Q: What does r2SCAN meta-GGA give for a Ga atom (with a share of the trapped electrons; neighbours O at 1.87, 1.89 and 1.93 Å; nearest metal In at 2.60 Å; 3.46 Å from the defect) at interstitial H (charge -1; as a hydroxyl; nearest metals Ga at 2.4 Å, Ga at 2.4 Å, Ga at 2.5 Å, In at 2.7 Å and In at 2.9 Å) in amorphous In-Ga-Zn oxide (In:Ga:Zn = 1:4:1) (remark: such values missed their lab check; a learned potential made the glass; metals trap two of the electrons, and in HSE06 such forms are almost never as stable as charge +1; includes a lasting rearrangement of the glass)?
A: The gallium-71 quadrupolar coupling C_Q is 20.5 MHz and the electric-field-gradient (EFG) asymmetry η is 0.51.

Task: estimate the LAK on r2SCAN geometries result for a Ga atom (bonded to 4 O at 1.84 to 1.86 Å) in reduced-density amorphous InGaZnO₄ (ρ = 4.75 g cm⁻³) (defect-free, melt-quenched sample 3) (remark: such values missed their lab check; a learned potential made the glass).
Answer: gallium-71 quadrupolar coupling C_Q -4.2 MHz

Task: estimate the r2SCAN meta-GGA result for a Ga atom (bonded to 4 O; 3.43 Å from the defect) at an O vacancy holding two H (charge 0; as two H on metals; the missing O was bonded to 3 Ga; nearest metals Ga at 2.0 Å, Ga at 2.0 Å, Ga at 2.5 Å, Ga at 3.2 Å and Ga at 3.6 Å) in a-In-Ga-O (cation ratio In:Ga = 1:5) (remark: such values missed their lab check; a learned potential made the glass; the sign means little, as η is near 1).
Answer: gallium-71 quadrupolar coupling C_Q 6.9 MHz and electric-field-gradient (EFG) asymmetry η 0.94

Q: What does HSE06 on r2SCAN geometries give for a Ga atom (bonded to 4 O at 1.81 to 1.89 Å) in In-Ga-Zn oxide (amorphous, 3:1:2 metal atomic ratio) (defect-free, melt-quenched sample 6) (remark: such values missed their lab check; a learned potential made the glass)?
A: The gallium-71 quadrupolar coupling C_Q is -17.0 MHz.